Computed values

According to r²SCAN+D3(BJ), a two-dimensional crystal of monoclinic WTa3Se8 (No. 8) (1 monolayer) has a formation energy of -0.75 eV per atom. At the r²SCAN+D3(BJ)-ATM level, a neutral vacant La site (VLa) in rhombohedral ScLa3Sr3Se8 (No. 166) (30-atom supercell, elemental reference states) shows a formation energy of 2.94 eV. At the PBEsol level, the (11-20) face of rhombohedral ZnCuBa2 (No. 160) (d_slab = 4.5 Å) shows a surface energy of 0.54 J/m². According to PBEsol, Zr-site Rh (RhZr) in zircon-type ZrSiO4 (substitution level 1/6) (remark: doubtful: the moment doesn't fit the electron count, so bands are partly filled on this k-mesh) has a net spin moment of the cell of 3.222 μB and a largest spin moment on one atom of 1.736 μB. At the optB88-vdW level, the (100) face of monoclinic Zn5Au (No. 11) (d_slab = 7.7 Å) shows a computed band gap of 0.00 eV. According to HSE06, orthorhombic InAlSc4N6 (No. 65) (remark: doubtful: the cell and its end members may not have kept one structure) has an energy of mixing from Sc2InN3 and Sc2AlN3 in the I4/mmm structure of 21.25 meV/atom. According to HSE06, Mo-site La (LaMo) in D019 Ir3Mo (substitution level 1/6) has a substitution energy of 1.67 eV. At the EAM (force field) level, monoclinic Cu5Ni4Co (No. 12) shows a shear modulus (Hill average) of 71.60 GPa, a Young's modulus (Hill average) of 183.9 GPa, a Poisson's ratio (Hill average) of 0.284, a longitudinal speed of sound in a polycrystal of 5.155 km/s, a transverse speed of sound in a polycrystal of 2.831 km/s and an elastic Debye temperature of 417.9 K. At the LDA level, the (101) surface of Mn2NiAl3 (P4/mmm) (8.0 Å film) shows a computed band gap of 0.00 eV. At the HSEsol+SOC level, Ca2IrRhZn4 (Amm2) shows a volume of 18.8 Å³ per atom. According to PBEsol, monoclinic CoFe5Ti7 (No. 8) has a computed band gap of 0.00 eV. At the r²SCAN+D3(BJ) level, the (010) surface of PtSbSe (Pmn21) (10.3 Å film) shows a work function of 4.45 eV. At the HSE06 level, a neutral Sb vacancy (7-fold site) in La3HfSb5 (P63/mcm) (36-atom cell, from the pure elements) (remark: doubtful: it includes the strain energy of another functional's geometry) shows a formation energy of 1.97 eV. According to r²SCAN+rVV10, Si-site Cd (CdSi) in pyrite-type SiN2 (substitution level 1/16) has a substitution energy of 8.31 eV. According to BEEF-vdW, Cd-site Sb (SbCd) in tetragonal CdAg2SiSe4 (No. 121) (substitution level 1/4) has a substitution energy of 1.76 eV. At the PBEsol level, the (100) face of orthorhombic Zn4Sr2Ba (No. 71) (d_slab = 8.8 Å) shows a work function of 2.87 eV. At the HSE06 level, Sc5Pd4Al (P4/mmm) (remark: doubtful: it includes the strain energy of another functional's geometry) shows a formation energy of -0.94 eV per atom. According to HSE06, the (110) face of tetragonal Pt4Ta (No. 87) (d_slab = 13.3 Å) has a density of states within about 0.2 eV of the Fermi level of 0.676 states/eV per atom. At the LDA level, orthorhombic FeHfB4 (No. 65) (remark: doubtful: it includes the strain energy of another functional's geometry) shows a formation energy of -0.75 eV per atom. At the HSE06 level, monoclinic In5P4Sb (No. 8) shows a formation energy of -0.29 eV per atom. At the LDA level, a two-dimensional crystal of orthorhombic SiSe (No. 36) (N = 2 layers) shows an electron effective mass of 0.41 electron masses. At the r²SCAN level, Pb2HfZr5O14 (Pm) shows a computed band gap of 3.52 eV. According to PBEsol+DMFT, a neutral Ni vacancy (site 2 of 4) in RhCoNi4Al6 (Pmm2) (24-atom cell) has a largest lasting moment of a d shell in the paramagnet of 0.355 μB and a largest instantaneous moment of a d shell of 1.354 μB. At the PBEsol level, orthorhombic HgCd4SSe4 (No. 44) (remark: without LO-TO splitting) shows a highest zone-center phonon of 251 cm⁻¹.